{"formula": "amorphous phase of InGaZnO4 (3 K/ps quench)", "case": "O atom (bonded to 1 In, 1 Ga and 1 Zn; 3.40 Å from the defect) at an O vacancy (charge 0; the missing O was bonded to 1 Ga and 2 Zn; nearest metals Ga at 1.4 Å, Zn at 1.8 Å, Zn at 1.9 Å, Ga at 2.9 Å and Ga at 3.0 Å)", "xc": "LAK on r2SCAN geometries", "remark": "such values missed their lab check; a learned potential made the glass", "electric quadrupole coupling constant C_Q of the O-17 nucleus [MHz]": -4.46}